Within r²SCAN, HfNbIr6 (P4/mmm) is found to have an absorption of a small sphere in water (400 to 700 nm) of 6.7 μm²/μm³ and an absorption of a small sphere in water (700 to 1350 nm) of 4.4 μm²/μm³.
orthorhombic Cu₅La₂Ni₄ (#69) was studied in r²SCAN, where its absorption of a small sphere in water (400 to 700 nm) equals 19 μm²/μm³ and its absorption of a small sphere in water (700 to 1350 nm) equals 4.7 μm²/μm³.
tetragonal Cu₁₂Hf (#139) was studied in r²SCAN, where its absorption of a small sphere in water (400 to 700 nm) equals 16 μm²/μm³ and its absorption of a small sphere in water (700 to 1350 nm) equals 3.1 μm²/μm³.
Within r²SCAN, orthorhombic Ga₂Mg (#65) is found to have an absorption of a small sphere in water (400 to 700 nm) of 4.7 μm²/μm³ and an absorption of a small sphere in water (700 to 1350 nm) of 1.2 μm²/μm³.
Within r²SCAN, rhombohedral Al₈Hf₃Zr (#160) is found to have an absorption of a small sphere in water (400 to 700 nm) of 11 μm²/μm³ and an absorption of a small sphere in water (700 to 1350 nm) of 3.5 μm²/μm³.
Within r²SCAN, tetragonal Pd₈Zr (#139) is found to have an absorption of a small sphere in water (400 to 700 nm) of 13 μm²/μm³ and an absorption of a small sphere in water (700 to 1350 nm) of 4.9 μm²/μm³.
hexagonal In₃Mg₃Pd (#194) was studied in r²SCAN, where its absorption of a small sphere in water (400 to 700 nm) equals 9.0 μm²/μm³ and its absorption of a small sphere in water (700 to 1350 nm) equals 2.5 μm²/μm³.
Cu6AuGe2 (P-62m) was studied in r²SCAN, where its absorption of a small sphere in water (400 to 700 nm) equals 18 μm²/μm³ and its absorption of a small sphere in water (700 to 1350 nm) equals 2.9 μm²/μm³.